orthorhombic ZrY₃P₄ (Cmmm) / r2SCAN (remark: metallic, and in good metals electrons carry most of the heat) / Pugh's ductility index (B/G) 1.42 / vl 6.55 km s⁻¹ / shear-wave speed cs 3.95 km s⁻¹ / mean sound speed 4.37 km s⁻¹ / θ_Debye 467 K / glass limit of κ_lat 1.0 W m⁻¹ K⁻¹
orthorhombic AgCu₃ (Pmmm) / r2SCAN (remark: metallic, and in good metals electrons carry most of the heat) / Pugh's ductility index (B/G) 4.35 / vl 4.38 km s⁻¹ / shear-wave speed cs 1.84 km s⁻¹ / mean sound speed 2.08 km s⁻¹ / θ_Debye 264 K / glass limit of κ_lat 0.81 W m⁻¹ K⁻¹
orthorhombic Al₂Ga₂Mg₃ (Immm) / r2SCAN (remark: metallic, and in good metals electrons carry most of the heat) / Pugh's ductility index (B/G) 2.57 / vl 5.15 km s⁻¹ / shear-wave speed cs 2.61 km s⁻¹ / mean sound speed 2.92 km s⁻¹ / θ_Debye 329 K / glass limit of κ_lat 0.82 W m⁻¹ K⁻¹
tetragonal RhNiTi₆ (I4/mmm) / r2SCAN (remark: metallic, and in good metals electrons carry most of the heat) / Pugh's ductility index (B/G) 2.27 / vl 6.15 km s⁻¹ / shear-wave speed cs 3.24 km s⁻¹ / mean sound speed 3.63 km s⁻¹ / θ_Debye 433 K / glass limit of κ_lat 1.1 W m⁻¹ K⁻¹
Al3Sn(BO3)4 (R32) / r2SCAN / Pugh's ductility index (B/G) 1.94 / vl 9.14 km s⁻¹ / shear-wave speed cs 5.05 km s⁻¹ / mean sound speed 5.63 km s⁻¹ / θ_Debye 806 K / glass limit of κ_lat 2.5 W m⁻¹ K⁻¹
hexagonal Ni₈LaCaC₂ (P6/mmm) / r2SCAN (remark: metallic, and in good metals electrons carry most of the heat) / Pugh's ductility index (B/G) 2.82 / vl 5.52 km s⁻¹ / shear-wave speed cs 2.71 km s⁻¹ / mean sound speed 3.04 km s⁻¹ / θ_Debye 393 K / glass limit of κ_lat 1.1 W m⁻¹ K⁻¹
monoclinic ordered Zr₀.₅Ti₀.₅Se₂ (P2/m) / r²SCAN+rVV10 / Pugh's ductility index (B/G) 1.45 / vl 3.64 km s⁻¹ / shear-wave speed cs 2.18 km s⁻¹ / mean sound speed 2.41 km s⁻¹ / θ_Debye 249 K / glass limit of κ_lat 0.54 W m⁻¹ K⁻¹
orthorhombic AlLa₄Si₃ (Pmm2) / r2SCAN (remark: metallic, and in good metals electrons carry most of the heat) / Pugh's ductility index (B/G) 1.54 / vl 4.77 km s⁻¹ / shear-wave speed cs 2.81 km s⁻¹ / mean sound speed 3.11 km s⁻¹ / θ_Debye 310 K / glass limit of κ_lat 0.64 W m⁻¹ K⁻¹